Calculated properties

B-niobium pentoxide (No. 15), substitutional Y on the Nb site (Y_Nb), with 25% yttrium / DSH (remark: doubtful) / calculated width of the largest electronic gap close to EF 3.184 eV; vs experimental value: undoped Nb2O5 (phase not stated): band gap = 3.4 eV (approximate)
γ-lithium thiophosphate, substitutional Sb on the S site (Sb_S) (site 1 of 3), 1-in-16 replacement / mTASK / calculated width of the largest electronic gap close to EF 1.877 eV / calculated energy gap between occupied and unoccupied states 1.877 eV
ordered Ga0.625Al0.375As (No. 1) / B3LYP / calculated width of the largest electronic gap close to EF 2.028 eV / calculated energy gap between occupied and unoccupied states 2.028 eV
MnGeO3 (Cmcm), neutral Ge vacancy, 30-atom cell / r²SCAN (remark: not the ground state) / calculated width of the largest electronic gap close to EF 0.421 eV / calculated energy gap between occupied and unoccupied states 0.421 eV
Ga4Al3P7 (No. 44) / LC-ωPBE / calculated width of the largest electronic gap close to EF 6.602 eV / calculated energy gap between occupied and unoccupied states 6.602 eV
ordered GeS0.25Se0.75, substitutional Te on the Se site (Te_Se) (site 1 of 2) in a sheet, with 8.33% tellurium / PBEsol / calculated width of the largest electronic gap close to EF 0.905 eV / calculated energy gap between occupied and unoccupied states 0.905 eV
Mg2ZnSSe2 (No. 36) / B1WC / calculated width of the largest electronic gap close to EF 3.441 eV / calculated energy gap between occupied and unoccupied states 3.441 eV
ordered Hf0.6Zr0.4S1.6Te0.4, substitutional Ti on the Zr site (Ti_Zr) (next to 6 S) in a sheet, 1-in-4 replacement / HISS / calculated width of the largest electronic gap close to EF 0.496 eV / calculated energy gap between occupied and unoccupied states 0.496 eV
ordered In2S1.5Se1.5 (No. 8), neutral In vacancy (V_In) (site 1 of 4), simulation box of 30 atoms / HSE06 / calculated width of the largest electronic gap close to EF 0.912 eV / calculated energy gap between occupied and unoccupied states 0.912 eV / cell spin magnetic moment 1 Bohr magnetons / maximum atom-resolved spin moment 0.437 Bohr magnetons
InPb2I5 (No. 69) / HSE06 / calculated width of the largest electronic gap close to EF 2.467 eV / calculated energy gap between occupied and unoccupied states 2.467 eV
K3ReC4N4O2 (No. 2) / PBEsol / calculated width of the largest electronic gap close to EF 2.458 eV / calculated energy gap between occupied and unoccupied states 2.458 eV
barium orthogermanate (No. 11), neutral Ba vacancy (V_Ba) (6-fold site), simulation box of 28 atoms / r²SCAN / calculated width of the largest electronic gap close to EF 3.999 eV / calculated energy gap between occupied and unoccupied states 3.999 eV
Sr3Sn2O7 (No. 63), substitutional Bi on the Sr site (Bi_Sr) (5-fold site), 1-in-6 replacement / TASK / calculated width of the largest electronic gap close to EF 3.433 eV / calculated energy gap between occupied and unoccupied states 0.000 eV
RbFeS2O8 (P-3) / r2SCAN+rVV10 (remark: not the ground state) / calculated width of the largest electronic gap close to EF 2.006 eV / calculated energy gap between occupied and unoccupied states 2.006 eV
ordered In0.875Ga0.125Se0.625S0.375 (No. 156), substitutional Al on the In site (Al_In) (site 1 of 7), with 14.3% aluminum / evGW@r2SCAN / calculated width of the largest electronic gap close to EF 1.827 eV / calculated energy gap between occupied and unoccupied states 1.827 eV
Zn4S3Te (Amm2), Se substituting for Te, 1 in 4 / r2SCAN+D3(BJ) / calculated width of the largest electronic gap close to EF 1.505 eV / calculated energy gap between occupied and unoccupied states 1.505 eV
KSrRhH6 (F-43m), neutral H interstitial, 36-atom cell / r²SCAN / calculated width of the largest electronic gap close to EF 1.409 eV / calculated energy gap between occupied and unoccupied states 0.273 eV
In5Ga2P7 (R3m) / HSE06 / calculated width of the largest electronic gap close to EF 1.424 eV / calculated energy gap between occupied and unoccupied states 1.424 eV
Na4Ag2SbBi (Amm2), neutral Bi-on-Na antisite (site 2 of 2), 32-atom cell / HSE06 / calculated width of the largest electronic gap close to EF 0.548 eV / calculated energy gap between occupied and unoccupied states 0.548 eV
ordered LiInS0.5Te1.5 (No. 5), substitutional Sn on the In site (Sn_In), 1-in-8 replacement / HSE06 / calculated width of the largest electronic gap close to EF 1.032 eV / calculated energy gap between occupied and unoccupied states 0.000 eV
NaMoTl2F6 (No. 225), substitutional Pb on the Tl site (Pb_Tl), 1-in-6 replacement / HSE06 (remark: doubtful: the moment doesn't fit the electron count, so bands are partly filled on this k-mesh) / calculated width of the largest electronic gap close to EF 1.861 eV / calculated energy gap between occupied and unoccupied states 0.000 eV / cell spin magnetic moment 9 Bohr magnetons / maximum atom-resolved spin moment 2.601 Bohr magnetons
Ti2VO6 (No. 136), neutral H interstitial (H_i), simulation box of 36 atoms / HSE06 (remark: doubtful) / calculated width of the largest electronic gap close to EF 1.771 eV
silicon, substitutional Pb (Pb_Si), 1-in-54 replacement / HSE06 (remark: doubtful: the k-mesh, or the interpolation on it, may be too coarse) / calculated width of the largest electronic gap close to EF 1.210 eV / calculated energy gap between occupied and unoccupied states 1.210 eV; vs experimental value: undoped Si (Fd-3m): band gap = 1.1 eV (bulk)
Mg2Zn5O7 (No. 44), substitutional Cu on the Zn site (Cu_Zn) (site 1 of 3), 1-in-10 replacement / RS-DDH / calculated width of the largest electronic gap close to EF 3.641 eV / calculated energy gap between occupied and unoccupied states 3.641 eV / cell spin magnetic moment 1 Bohr magnetons / maximum atom-resolved spin moment 0.767 Bohr magnetons